Simulation summary

Compound, Theory, Remark, Result
"amorphous tantalum aluminum niobium oxide (Al/(Ta+Al+Nb) = 0.29, Nb/(Ta+Al+Nb) = 0.2)", r2SCAN, a learned potential made the glass, static k value 17.2
"a-Se-Ge-Sb (33 at.% Ge and 30 at.% Sb, balance Se)", r²SCAN with HSE06's shift, "a learned potential made the glass; this method failed a lab check: Tauc gap, between like materials", theoretical Tauc gap 0.587 eV
"amorphous silicon zirconium tantalum oxide (Zr/(Si+Zr+Ta) = 0.31, Ta/(Si+Zr+Ta) = 0.3)", r2SCAN, a learned potential made the glass, static k value 11.3
"amorphous zirconium hafnium lanthanum oxide (Hf/(Zr+Hf+La) = 0.37, La/(Zr+Hf+La) = 0.11)", r2SCAN, a learned potential made the glass, static k value 21.7
"amorphous aluminum magnesium titanium oxide (Mg/(Al+Mg+Ti) = 0.21, Ti/(Al+Mg+Ti) = 0.21)", r²SCAN+rVV10, a learned potential made the glass, volumetric mass density 3.263 g/cm^3; elastic modulus 127 GPa; ⟨CN_cation⟩ 4.74; avg. bond length 1.874 Å; energy of formation ΔEf -3.19 eV/atom
amorphous Ta38Hf32Zr30 oxide, r2SCAN, a learned potential made the glass, static k value 20.1
"a-Se-Ge-As-Te (21 at.% Ge, 9 at.% As and 9 at.% Te, balance Se)", r²SCAN+rVV10, a learned potential made the glass, volumetric mass density 4.324 g/cm^3; elastic modulus 14.7 GPa; mean number of nearest neighbours 2.51; avg. bond length 2.420 Å; energy of formation ΔEf -0.122 eV/atom
"amorphous tin zinc tungsten oxide (Zn/(Sn+Zn+W) = 0.23, W/(Sn+Zn+W) = 0.1)", r²SCAN+rVV10, a learned potential made the glass, volumetric mass density 6.534 g/cm^3; elastic modulus 117 GPa; ⟨CN_cation⟩ 5.60; avg. bond length 2.039 Å; energy of formation ΔEf -1.78 eV/atom
"a-S-As-Ge (35 at.% As and 9 at.% Ge, balance S)", r²SCAN with HSE06's shift, "a learned potential made the glass; this method failed a lab check: Tauc gap, between like materials", theoretical Tauc gap 2.04 eV
amorphous aluminum silicon oxide (Si/(Al+Si) = 0.34), r2SCAN, a learned potential made the glass, static k value 7.08
"a-HfLaON (21.4 at.% Hf, 15.5 at.% La, 57.5 at.% O and 5.7 at.% N)", r²SCAN+rVV10, a learned potential made the glass, volumetric mass density 8.083 g/cm^3; elastic modulus 113 GPa; ⟨CN_cation⟩ 6.42; avg. bond length 2.287 Å; energy of formation ΔEf -3.57 eV/atom
"a-B-N (21 at.% N, balance B, mass density 2.943 g cm⁻³)", r²SCAN+rVV10, a learned potential made the glass, elastic modulus 531 GPa; mean number of nearest neighbours 5.10; avg. bond length 1.690 Å; energy of formation ΔEf -0.147 eV/atom; pressure P 15 GPa
"a-SiAlYON (24.4 at.% Si, 10.9 at.% Al, 2.3 at.% Y, 49.9 at.% O and 12.5 at.% N)", HSE06, a learned potential made the glass, theoretical electronic band gap taking tail states into account 4.69 eV
"Fe-B-Sc-Ga metallic glass (20 at.% B, 14 at.% Sc and 7 at.% Ga, balance Fe)", r2SCAN, a learned potential made the glass, volumetric mass density 6.266 g/cm^3; mean number of nearest neighbours 11.8; avg. bond length 2.566 Å; energy of formation ΔEf -0.0701 eV/atom
"a-Se-Ge (28 at.% Ge, balance Se)", r²SCAN+rVV10, a learned potential made the glass, volumetric mass density 4.188 g/cm^3; elastic modulus 14.6 GPa; mean number of nearest neighbours 2.56; avg. bond length 2.378 Å; energy of formation ΔEf -0.169 eV/atom
"a-HfMgON (26.1 at.% Hf, 12.9 at.% Mg, 53.1 at.% O and 7.9 at.% N)", r²SCAN with HSE06's shift, a learned potential made the glass, theoretical Tauc gap 4.32 eV; refractive index at 633 nm 2.092
"amorphous hafnium barium zirconium oxide (Ba/(Hf+Ba+Zr) = 0.37, Zr/(Hf+Ba+Zr) = 0.25)", r2SCAN, a learned potential made the glass, static k value 16.4
amorphous indium tin zirconium oxide (In0.77Sn0.18Zr0.05O1.615), r2SCAN, a learned potential made the glass, static k value 16.6
amorphous As31Ga18Se51, r²SCAN with HSE06's shift, a learned potential made the glass, refractive index at 1550 nm 2.861
"amorphous hafnium zirconium lanthanum oxide (Zr/(Hf+Zr+La) = 0.19, La/(Hf+Zr+La) = 0.15)", r²SCAN with HSE06's shift, a learned potential made the glass, theoretical Tauc gap 5.44 eV; refractive index at 633 nm 2.068
"a-AlLaON (27.3 at.% Al, 16 at.% La, 40.3 at.% O and 16.4 at.% N)", r2SCAN, a learned potential made the glass, static k value 17.1
amorphous Ta86Y14 oxide, r2SCAN, a learned potential made the glass, static k value 20.3
"amorphous titanium strontium tantalum oxide (Sr/(Ti+Sr+Ta) = 0.42, Ta/(Ti+Sr+Ta) = 0.07)", r2SCAN, a learned potential made the glass, static k value 17.8
amorphous Hf40La25Ti25Al10 oxide, r2SCAN, a learned potential made the glass, static k value 20.6
amorphous Ge19Se76Te5, r²SCAN with HSE06's shift, "a learned potential made the glass; this method failed a lab check: Tauc gap, between like materials", theoretical Tauc gap 1.59 eV
a-As3Te2, HSE06, a learned potential made the glass, theoretical band gap excluding tail states 1.34 eV
"a-S-Si-Ge (34 at.% Si and 30 at.% Ge, balance S)", r²SCAN with HSE06's shift, a learned potential made the glass, refractive index at 1550 nm 3.078
amorphous Ta33Hf31La30Al6 oxide, r2SCAN, a learned potential made the glass, static k value 19.6
amorphous Bi58Pb42 oxide, r²SCAN+rVV10, a learned potential made the glass, volumetric mass density 8.372 g/cm^3; elastic modulus 30.5 GPa; ⟨CN_cation⟩ 4.47; avg. bond length 2.287 Å; energy of formation ΔEf -1.23 eV/atom
"Co-P-Ti-B metallic glass (18 at.% P, 10 at.% Ti and 5 at.% B, balance Co)", r2SCAN, a learned potential made the glass, volumetric mass density 7.559 g/cm^3; avg. bond length 2.491 Å; energy of formation ΔEf -0.234 eV/atom
"a-Te-Ge-Si (18 at.% Ge and 12 at.% Si, balance Te)", r²SCAN with HSE06's shift, a learned potential made the glass, refractive index at 1550 nm 3.870
"a-Se-Ge-Te (33 at.% Ge and 10.7 at.% Te, balance Se)", a learned potential, -, volumetric mass density 4.250 g/cm^3; number density 31.17 atoms/nm³; mean number of nearest neighbours per atom 2.67